DFT results

## Bi2Ge3O9 in P63/m, B-for-Ge substitution, 1 in 6
r2SCAN+rVV10 results
substitution energy: 0.19 eV

## Al4MnPd3 in P4/mmm, (110) facet, 4.2 Å film
HSE results
work function: 4.73 eV

## NbO10Ta2V in Amm2
HSE results
theoretical widest gap near the Fermi level: 3.480 eV
theoretical gap between filled and empty levels: 3.480 eV

## BaGe2Ru2 in Fddd, (010) facet, 10.5 Å film
r²SCAN results
mean distance to the nearest neighbour: 2.575 Å
distance between the film's outermost nuclei: 9.120 Å
shortest distance between two atoms: 2.347 Å